At the PBE0-D3(BJ)//ωB97X-D3(BJ) level, the electron-impact fragmentation of SF6 gas into the cation SF5⁺ and the atomic anion F⁻ (remark: not checked against measurements) shows a thermochemical threshold energy at 0 K of 10.68 eV. According to r²SCAN-D4//ωB97X-D3(BJ), the gas-phase dissociative ionization e⁻ + Ti(NH2)2 → Ti(NH2) + NH2⁺ + 2 e⁻ (remark: not checked against measurements) has a thermochemical threshold energy at 0 K of 15.05 eV. At the r²SCAN-D4//ωB97X-D3(BJ) level, dissociative ionization of gaseous HfH by electron impact to give Hf + H⁺ + 2 e⁻ (remark: not checked against measurements; an atom's spin-orbit lowering may be too small) shows a thermochemical threshold energy at 0 K of 16.41 eV. According to ωB97M-V//ωB97X-D3(BJ), the gas-phase dissociative ionization e⁻ + GeCl2(C2H4) → GeCl2⁺ + C2H4 + 2 e⁻ (remark: not checked against measurements) has a thermochemical threshold energy at 0 K of 10.38 eV. According to ωB97M-V//ωB97X-D3(BJ), the gas-phase dissociative ionization e⁻ + SiMe2(NMe2)2 → SiMe(NMe2)2⁺ + CH3 + 2 e⁻ (remark: not checked against measurements) has a thermochemical threshold energy at 0 K of 9.02 eV. At the ωB97M-V//ωB97X-D3(BJ) level, the gas-phase dissociative electron attachment e⁻ + MoHF4 → MoF4⁻ + H (remark: not checked against measurements) shows a thermochemical threshold energy at 0 K of -0.71 eV. At the r²SCAN-D4//ωB97X-D3(BJ) level, the gas-phase dissociative electron attachment e⁻ + C2H6 → CH3⁻ + CH3 (parent molecule: ethane) (remark: not checked against measurements) shows a thermochemical threshold energy at 0 K of 3.58 eV. According to PBE0-D3(BJ)//ωB97X-D3(BJ), the gas-phase dissociative ionization e⁻ + ZrCl2(OiPr) → ZrCl(OiPr) + Cl⁺ + 2 e⁻ (remark: not checked against measurements; a ground state's spin is unsure) has a thermochemical threshold energy at 0 K of 18.31 eV. According to CCSD(T)//ωB97X-D3(BJ), the gas-phase dissociative electron attachment e⁻ + BH2(NH3) → BH(NH3)⁻ (as loosely held pieces) + H (remark: not checked against measurements) has a thermochemical threshold energy at 0 K of 4.27 eV. According to ωB97M-V//ωB97X-D3(BJ), the gas-phase dissociative ionization e⁻ + InH2Ph → InH2⁺ + Ph + 2 e⁻ (remark: not checked against measurements) has a thermochemical threshold energy at 0 K of 9.88 eV. According to PBE0-D3(BJ)//ωB97X-D3(BJ), the gas-phase DEA channel YI2(OH) + e⁻ → YI2⁻ + OH (remark: not checked against measurements) has a thermochemical threshold energy at 0 K of 3.89 eV. At the r²SCAN-D4//ωB97X-D3(BJ) level, the gas-phase dissociative electron attachment e⁻ + Rh(MeCp)(cod) → Rh(MeCp)⁻ + cod (cod: 1,5-cyclooctadiene) (remark: not checked against measurements) shows a thermochemical threshold energy at 0 K of 3.20 eV. At the CCSD(T)//ωB97X-D3(BJ) level, the gas-phase dissociative electron attachment e⁻ + Al(O)Me → AlMe + O⁻ (remark: not checked against measurements) shows a thermochemical threshold energy at 0 K of 3.81 eV. At the PBE0-D3(BJ)//ωB97X-D3(BJ) level, the gas-phase dissociative electron attachment e⁻ + SiH(NMe2) → SiH⁻ + NMe2 (remark: not checked against measurements) shows a thermochemical threshold energy at 0 K of 2.59 eV. According to PBE0-D3(BJ)//ωB97X-D3(BJ), the gas-phase ion-pair formation e⁻ + RhCp(chd) → RhCp⁻ + chd⁺ + e⁻ (chd: 1,3-cyclohexadiene) (remark: not checked against measurements; the double hybrid and the other functionals disagree) has a thermochemical threshold energy at 0 K of 10.51 eV. At the ωB97M-V//ωB97X-D3(BJ) level, the gas-phase dissociative ionization e⁻ + RuCp(CO) → Ru(CO)⁺ + Cp + 2 e⁻ (remark: not checked against measurements; unsure, as CCSD(T) disagrees) shows a thermochemical threshold energy at 0 K of 10.96 eV. According to ωB97M-V//ωB97X-D3(BJ), the gas-phase dissociative ionization e⁻ + IrCp(chd) → Ir(chd)⁺ + Cp + 2 e⁻ (chd: 1,3-cyclohexadiene) (remark: not checked against measurements) has a thermochemical threshold energy at 0 K of 11.54 eV. According to r²SCAN-D4//ωB97X-D3(BJ), the dissociative attachment of a free electron to TaClBr4 (gas phase, products TaBr4⁻ and Cl) (remark: not checked against measurements) has a thermochemical threshold energy at 0 K of 1.69 eV. According to ωB97M-V//ωB97X-D3(BJ), the gas-phase ion-pair formation e⁻ + TaCl3 → TaCl2⁺ + Cl⁻ + e⁻ (remark: not checked against measurements; a ground state's spin is unsure; spin-contaminated) has a thermochemical threshold energy at 0 K of 9.10 eV. At the B2GP-PLYP-D3(BJ)//ωB97X-D3(BJ) level, the gas-phase ion-pair formation e⁻ + SnCl2(thf) → SnCl2⁻ + THF⁺ + e⁻ (thf: tetrahydrofuran) (remark: not checked against measurements) shows a thermochemical threshold energy at 0 K of 8.69 eV. At the B2GP-PLYP-D3(BJ)//ωB97X-D3(BJ) level, the gas-phase dissociative electron attachment e⁻ + Cl2 → Cl⁻ + Cl (parent molecule: chlorine) (remark: not checked against measurements) shows a thermochemical threshold energy at 0 K of -1.23 eV. At the B2GP-PLYP-D3(BJ)//ωB97X-D3(BJ) level, the gas-phase dissociative ionization e⁻ + SeHMe → SeMe + H⁺ + 2 e⁻ (remark: not checked against measurements) shows a thermochemical threshold energy at 0 K of 16.65 eV. At the PBE0-D3(BJ)//ωB97X-D3(BJ) level, the gas-phase dissociative electron attachment e⁻ + InHMe → InMe⁻ + H (remark: not checked against measurements) shows a thermochemical threshold energy at 0 K of 1.15 eV. At the r²SCAN-D4//ωB97X-D3(BJ) level, the gas-phase ion-pair formation e⁻ + nacnac → CH3NC(CH3)CHC(CH3)NCH2⁺ + H⁻ + e⁻ (parent molecule: the neutral radical of the N,N'-dimethyl-2,4-pentanediiminato ligand) (remark: not checked against measurements) shows a thermochemical threshold energy at 0 K of 8.73 eV. At the ωB97M-V//ωB97X-D3(BJ) level, the electron-impact fragmentation of SiF3(O2CH) gas into the cation SiF2(O2CH)⁺ and the atomic anion F⁻ (remark: not checked against measurements) shows a thermochemical threshold energy at 0 K of 10.60 eV. At the PBE0-D3(BJ)//ωB97X-D3(BJ) level, the gas-phase dissociative electron attachment e⁻ + ZrCpBr2 → ZrCpBr⁻ + Br (remark: not checked against measurements; a ground state's spin is unsure) shows a thermochemical threshold energy at 0 K of 3.51 eV. At the PBE0-D3(BJ)//ωB97X-D3(BJ) level, the gas-phase dissociative electron attachment e⁻ + Sn(dmamp)2 → Sn(dmamp)⁻ (rearranged) + dmamp (dmamp: 1-dimethylamino-2-methyl-2-propoxo) (remark: not checked against measurements) shows a thermochemical threshold energy at 0 K of 3.25 eV. According to PBE0-D3(BJ)//ωB97X-D3(BJ), the gas-phase ion-pair formation e⁻ + Ti(NH2)2 → Ti(NH2)⁺ + NH2⁻ + e⁻ (remark: not checked against measurements) has a thermochemical threshold energy at 0 K of 9.69 eV. According to CCSD(T)//ωB97X-D3(BJ), the gas-phase dissociative ionization e⁻ + SiH2(NMe2) → SiH2⁺ + NMe2 + 2 e⁻ (remark: not checked against measurements) has a thermochemical threshold energy at 0 K of 12.08 eV. At the CCSD(T)//ωB97X-D3(BJ) level, the gas-phase dissociative ionization e⁻ + TaH2F → TaHF + H⁺ + 2 e⁻ (remark: not checked against measurements; a ground state's spin is unsure) shows a thermochemical threshold energy at 0 K of 16.90 eV. At the r²SCAN-D4//ωB97X-D3(BJ) level, the electron-impact fragmentation of RuOF3 gas into the cation RuOF2⁺ and the atomic anion F⁻ (remark: not checked against measurements; a ground state's spin is unsure) shows a thermochemical threshold energy at 0 K of 10.37 eV. At the ωB97M-V//ωB97X-D3(BJ) level, the gas-phase ion-pair formation e⁻ + ZrH → Zr⁺ + H⁻ + e⁻ (remark: not checked against measurements; a ground state's spin is unsure; an atom's spin-orbit lowering may be too small) shows a thermochemical threshold energy at 0 K of 8.30 eV.